Compound	Space group	Theory	Volume [Å³ per atom]
tetragonal U<sub>2</sub>Pt<sub>2</sub>In	P4/mbm	DFT-r2SCAN	22.6
CaMg5P4	P-3m1	DFT-HSE06	20.4